Computed values

We ran rVV10 on Te4As3PS2 (#8) and found that its electron effective mass is 0.11 m_e. We ran PBEsol on InGaAl4Sb6 (#8) and found that its electron effective mass is 0.06 m_e. When Ta3TeI7 (#186) is calculated with MGGAC, the electron effective mass is 1.05 m_e. We ran PBEsol on In3GaAl2As5P (#8) and found that its electron effective mass is 0.04 m_e. When KRb2Tl3I6 (#12) is calculated with TPSS, the electron effective mass is 0.46 m_e. When MgAg2SiS4 (#121) is calculated with mTASK, the electron effective mass is 0.32 m_e. When TaNbS5 (#5) is calculated with r2SCAN, the electron effective mass is 0.27 m_e. We ran r²SCAN+D3(BJ) on Zr3SSe5 (#8) (remark: doubtful) and found that its electron effective mass is 0.54 m_e. When Cs2Rh2Se3S (#8) is calculated with r2SCAN (remark: doubtful), the electron effective mass is 0.36 m_e. We ran r2SCAN on BaCaPb2Sn4O12 (#123) and found that its electron effective mass is 0.26 m_e. When B8P6SbAs (#38) is calculated with r2SCAN, the electron effective mass is 0.30 m_e. When SbAs3N4O4 (#1) is calculated with PBEsol, the electron effective mass is 0.51 m_e. When a sheet of HfSn2S4Se2 (#12) (2 layers) is calculated with LDA (remark: doubtful: the gap is so narrow that the bands may be inverted), the electron effective mass is 0.58 m_e. We ran HSE06+D3 on ScInS3 (P21/m) and found that its electron effective mass is 0.84 m_e. When Zn5SSe3Te (#160) is calculated with PBEsol, the electron effective mass is 0.09 m_e. We ran MS1 on Zr2PdS6 (#2) and found that its electron effective mass is 0.38 m_e. When Li3Lu3Se5S (#8) is calculated with r2SCAN (remark: doubtful), the electron effective mass is 0.43 m_e. When Cs2Cu2SSe (Amm2) is calculated with r2SCAN, the electron effective mass is 0.38 m_e. When Mg2Cd2Zn4Te3Se5 (#6) is calculated with PBEsol, the electron effective mass is 0.09 m_e. We ran LDA on Sc2BiSbO8 (#65) and found that its electron effective mass is 0.28 m_e. When Al2SiS (#122) is calculated with LDA, the electron effective mass is 0.34 m_e. When Cd2STe (#122) is calculated with N12-SX, the electron effective mass is 0.13 m_e. We ran LAK on a sheet of PbO (Pnma) (2 layers) and found that its electron effective mass is 0.32 m_e. When BeCdSnSiP4 (I-4) is calculated with PBEsol, the electron effective mass is 0.29 m_e.